Calculated properties

| formula | symmetry | case | theory | remark | result |
|---|---|---|---|---|---|
| ordered BiSbSe1.5Te1.5 | Cm | - | PET-MAD-S 1.6+D3(BJ) (machine-learned potential) | - | E_f -0.3 eV/atom |
| Sc4AlGaN6 | C2 | - | LDA | doubtful | electron effective mass m* 0.35 m_e |
| Zr3Te2S | R32 | - | PET-OMat-S (machine-learned potential) | - | mean atomic volume 22 A^3/atom |
| Cu5HgSbO6 | P-31c | - | PBE | - | mean atomic volume 13 A^3/atom |
| GaBSb2 | P-4m2 | - | r2SCAN | - | mean atomic volume 23 A^3/atom |
| tetragonal WSi2 | - | -3.6% uniaxial strain along [001] | PET-MAD-S 1.6 (machine-learned potential) | - | lowest optical phonon frequency at Γ (imaginary shown as negative) 269.2 cm-1 |
| ordered LiTa0.5Nb0.5O3 | R-3 | +2% biaxial strain in the (0001) plane | GLLB-SC | - | theoretical lowest direct bandgap 5.319 eV |
| ordered ZrS1.25Se0.75 | - | two-dimensional structure | MS2 | - | ionization potential 6.2 eV |
| Hf4TiC2N3 | R3m | +1.5% uniaxial strain along [0001] | r2SCAN | - | theoretical band gap 0.0 eV |
| TaMnB4 | P63mc | spins ferromagnetic | PBE | doubtful: it includes the strain energy of another functional's geometry | E_f -0.4 eV/atom |
| HfNi2Si2 | I4/mmm | +1.6% biaxial strain in the (001) plane | PET-OMat-S (machine-learned potential) | - | mean atomic volume 14 A^3/atom |
| GaAl2As2Sb | P3m1 | - | PBEsol | - | length of lattice vector a 4.129 Å; c-axis lattice parameter 10.12 Å; crystallographic density Dx 4.392 g cm⁻³; mean NN distance 2.492 Å |
| In2PSb | R3m | at 1 GPa | PET-MAD-S 1.6 (machine-learned potential) | - | mean atomic volume 30 A^3/atom |
| PtPdGeSi | Pm | - | SevenNet-l3i5 (machine-learned potential) | - | E_f -0.6 eV/atom |
| GaBN2 | Pmm2 | - | r2SCAN+rVV10 | - | length of lattice vector a 2.776 Å; lattice parameter b 6.335 Å; c-axis lattice parameter 5.060 Å; crystallographic density Dx 4.052 g cm⁻³; mean NN distance 1.541 Å |
| NaMgHI2 | P2/m | - | PBEsol | - | theoretical band gap 2.3 eV |
| monoclinic Cu2GeS3 | Cc | - | r2SCAN | - | mean atomic volume 18 A^3/atom |
| PbGeSi2O8 | P3m1 | - | r2SCAN | - | mean atomic volume 21 A^3/atom |
| La3Mg | Pm-3m | - | PBEsol | - | E_f 0.0 eV/atom |
| ReSSe | P-6m2 | - | PBE+D3(BJ) | - | mean atomic volume 18 A^3/atom |
| ordered PbZr0.5Ti0.5O3 | R3m | - | PBE | - | crystallographic density Dx 7.778 g cm⁻³; mean NN distance 2.063 Å; length of lattice vector a 5.777 Å; c-axis lattice parameter 14.39 Å; min. NN distance for Pb 2.466 Å |
| CaZnO2 | P-4m2 | - | PBE0@PBE | - | theoretical lowest direct bandgap 4.245 eV |
| ordered In1.5Ga0.5O3 | R3 | - | HSE06@PBE | - | theoretical band gap 2.7 eV |
| Ba4P2FCl | C2/m | - | PBE+D4 | - | theoretical lowest direct bandgap 1.391 eV |